First-principles data

compound & symmetry & system & theory & remark & result \\
\hline
hydroxylated monoclinic HfO2(-111), with 2.3 terminal OH and 2.3 bridging OH per nm² & - & C atom (bonded to 3 H and O; one of 3 alike) of intact adsorbed SiPh(OMe)3, coverage 0.76 per nm² & PBEsol ΔSCF on r2SCAN+rVV10 geometries & its lab check passed, but had no case like this & C 1s core ionization energy (relative to the vacuum level of the surface with no adsorbate, calibrated using one experimental peak) 291.09 eV \\
alpha-quartz silica & - & fluorine interstitial ($\mathrm{F_{i}}$), charge -1, atom: Si with 4 O at 1.65 to 1.73 Å and 1 F at 1.72 Å, 1.7 Å from the defect & r2SCAN & - & net Bader charge on Si in the ground state 3.26 e; Δq$_{Bader}$(Si) relative to the pristine bulk 0.03 e \\
the aqueous equilibrium [Sn(C3H4N2)(H2O)3]²⁺ ⇌ [Sn(C3H4N2)(OH)(H2O)2]⁺ + H⁺ & - & ligand, in any protonation state: pyrazole & ωB97M-V/C-PCM//B3LYP-D4 with no outer waters and a literature proton hydration energy & the same calculation in ωB97M-V/SMD missed its lab check & pKa (25 °C) -7.9 \\
gas-phase reaction WBr6 + H2O → WBr5(OH) + HBr & - & - & transition-state theory on ωB97M-V//PBE0-D3(BJ) & not checked against measurements; the barrier from the reactants' complex may be much higher & log10 of the rate per molecule in s⁻¹ at a co-reactant partial pressure of 100 Pa and 200 °C -5.0; log10 of the rate per molecule in s⁻¹ at a co-reactant partial pressure of 100 Pa and 300 °C -3.5; log10 of the rate per molecule in s⁻¹ at a co-reactant partial pressure of 100 Pa and 400 °C -2.5 \\
clean a-InGaZnO$_4$ slab & - & Cl atom (bonded to Si, and to Zn of the surface) of intact adsorbed SiMe3Cl, coverage 0.86 per nm² & r2SCAN ΔSCF on r2SCAN+rVV10 geometries & its lab check passed, but had no case like this; one small patch, and a learned potential made the glass; at best metastable, as a reacted form is lower & Cl 2p3/2 core ionization energy (relative to the vacuum level of the surface with no adsorbate, calibrated using one experimental peak) 206.20 eV \\
wurtzite AlN & P63mc & Sb on Al's site, charge -2, no free-carrier scattering, 1e20 defects/cm³ & PBEsol (partly with r2SCAN force constants) + T-matrix and Boltzmann transport & the same calculation in r2SCAN missed its lab check on dopants that give free carriers; the defect's scattering is probably a little low; from a small supercell, whose images affect the defect strongly & lattice thermal conductivity perpendicular to the c axis at room temperature 70.2 W/(m·K); κ$_{ph}$(300 K) along c 77.8 W/(m·K) \\
wurtzite AlN alloyed with Sc at 27.1% of the cation sites & - & (0001) film at +1% biaxial strain, one quasi-random Al35Sc13N48 cell, single domain & r2SCAN+rVV10 & not checked against measurements & piezoelectric stress coefficient e$_{33}$ 2.58 C/m²; piezoelectric stress coefficient e$_{31}$ -0.70 C/m²; piezoelectric stress coefficient e$_{15}$ -0.20 C/m²; effective e$_{31}$ of a clamped film -2.24 C/m² \\
B11 TiCu & - & r2SCAN structure & PBEsol & - & resistivity–mean free path product for transport along a, constant-λ approximation 9.60 ×10⁻¹⁶ Ω m²; ρλ along the c axis at constant λ 14.2 ×10⁻¹⁶ Ω m²; ρλ product (constant mean free path, from the direction-averaged conductivity) 10.8 ×10⁻¹⁶ Ω m² \\
Si$_4$O$_5$N$_2$ with an amorphous structure & - & one N2 molecule, at one cell's bottleneck, in a ring of 6 Si, 3 N and 3 O atoms, centred 1.89 Å from the nearest atom of the undisturbed glass, closest contact N to O 2.50 Å & r2SCAN+rVV10 & a learned potential made the glass & length of the activated jump 5.6 Å; Δr$_{max}$ of the glass atoms (initial to final state of the jump) 0.5 Å; saddle-point energy of that single hop relative to its higher-energy endpoint (lower-precision settings) 0.61 eV; ΔE‡ for that one hop from the deeper to the shallower site (coarser settings) 1.21 eV \\
hydroxylated α-Al$_2$O$_3$(0001) with a bridging OH density of 15.3 nm⁻² & - & cell's unreacted O-H bonds (13, held in place) around the step O-H* + MoOCl4 → O-MoOCl3* + HCl, 1.4 nm² cell & PBEsol Born charges & not checked against measurements; the product may have lower forms; rough, from few k-points & summed IR stretch intensity (after the step, E ⊥ surface) 94 km/mol \\
gas-phase ion-pair formation e⁻ + Ir(C5Me5)(C2H4) → Ir(C5Me5)⁻ + C2H4⁺ + e⁻ & - & - & ωB97M-V//ωB97X-D3(BJ) & not checked against measurements & E$_{th}$ (thermochemical, 0 K) 12.31 eV \\
amorphous In-Ga-Zn oxide (In:Ga:Zn = 1:1:4) & - & Zn atom (bonded to 4 O; 3.73 Å from the defect) (the lower in coupling of 2 such) at an O vacancy holding one H (charge +1; as H on metal; the missing O was bonded to 4 Zn; nearest metals Zn at 2.0 Å, Zn at 2.0 Å, Zn at 2.0 Å, Zn at 3.0 Å and Zn at 3.4 Å) & r2SCAN & such values missed their lab check; a learned potential made the glass & zinc-67 quadrupolar coupling C_Q -31.7 MHz; EFG asymmetry parameter η 0.78 \\
clean TiN(100) surface & - & tetrakis(dimethylamido)hafnium adsorbed on a full inhibitor layer of aniline (bound by aniline → C6H6N* + ½ H2; 4.5 per nm²), less one molecule per cell,, 1.78 nm² cell & transition-state theory on optB88-vdW//r2SCAN+rVV10 & not checked against measurements; with estimated vibrations & base-10 logarithm of the rate constant for desorption of the intact molecule in s⁻¹ at 150 °C 9.8; base-10 logarithm of the rate constant for desorption of the intact molecule in s⁻¹ at 250 °C 11.6; base-10 logarithm of the rate constant for desorption of the intact molecule in s⁻¹ at 350 °C 12.8 \\
the Ti adatom on Si-terminated C54 TiSi2(111) & - & ideal cut, with a the shortest axis and c the longest & PBEsol & not checked against measurements; uses lower magnetic states in which it wasn't relaxed; another, rearranged cut of this plane is lower & effective formation energy with chemical potentials set by the stoichiometric bulk crystal at 300 °C 1.34 eV \\
RuF adsorbed on Ru(0001) precovered with 3.9 O per nm² & - & 1.02 nm² cell & rev-vdW-DF2 & this method missed its lab check on clean surfaces & ΔE$_f$ (vs. Ru(s), HF(g), H$_2$(g)) 0.94 eV; adsorption energy relative to that on the clean surface (positive = destabilized) 0.69 eV \\
H$_3$PO$_4$-mediated aqueous Si–O bond hydrolysis in the Si(NHSiH$_3$)(OSiH$_3$)(OH)-OSiH$_3$ cluster model of SiO_xN_y & - & 3 further explicit waters, etchant at 1 mol/L, an alternative to the lowest path found, associative path & PBE0-D3(BJ)/SMD//B3LYP-D4 & this method missed its lab check & effective activation Gibbs energy at 25 °C (maximum rise above the lowest preceding minimum, reactants included) 84.2 kJ mol⁻¹ \\